Tl3O(OH) (C2/m) by r2SCAN+rVV10 → electron occupation of the 6s subshell per thallium atom 1.6, centre of gravity of the occupied Tl 6s states with respect to the top of the valence band -4.19 eV, electron occupation of the 6p subshell per thallium atom 0.9, centre of gravity of the occupied Tl 6p states with respect to the top of the valence band -2.94 eV, electron occupation of the 2p subshell per oxygen atom 4.9, centre of gravity of the occupied O 2p states with respect to the top of the valence band -3.05 eV
AgGa3(BO3)4 (R32, #155) by DFT-r2SCAN → calculated electronic band gap 0.0 eV
Ca2NiPd3Sb4 (P-4m2, #115) by DFT-r2SCAN → zz component of the Ca electric-field-gradient tensor in its principal axis system 0.68 ×10²¹ V/m², calcium electric field gradient (EFG) asymmetry parameter 0.03, magnitude of CQ(Ca) 0.673 MHz, highest nuclear quadrupole resonance frequency of calcium 0.144 MHz, zz component of the Ni electric-field-gradient tensor in its principal axis system -0.51 ×10²¹ V/m², nickel electric field gradient (EFG) asymmetry parameter 0.00
CaCu4Ga8 (I4/mmm, #139) by DFT-r2SCAN → electron occupation of the 3d subshell per copper atom 9.7, Cu 3d-band center vs. EF (occupied states) -3.88 eV, electron occupation of the 4s subshell per gallium atom 1.2, Ga 4s-band center vs. EF (occupied states) -6.63 eV, electron occupation of the 4p subshell per gallium atom 2.3, Ga 4p-band center vs. EF (occupied states) -4.31 eV
Nb3VO8 (Cm, #8) by r2SCAN+U → μ_0M_s 0.22 T, Fermi-level spin polarization 49 %
C12H10Br2Se2 (P21) by r2SCAN+rVV10 → nearest-neighbour bond length d(C–H) 1.08 Å, first-neighbor distance r(C–C) 1.39 Å, nearest-neighbour bond length d(C–Se) 1.92 Å, nearest-neighbour bond length d(Se–Br) 2.43 Å
Ti10Ga6N (P-31m, #162) by DFT-r2SCAN → magnetization M 0.2 μB per atom
NaCl-type lutetium monoselenide by DFT-r2SCAN → shear modulus 32.2 GPa, Young's modulus 86.7 GPa, lateral contraction ratio ν 0.34, calculated density 9.57 g cm⁻³, incompressibility K 93.1 GPa, universal anisotropy index (5G_V/GR + KV/KR − 6) 9.0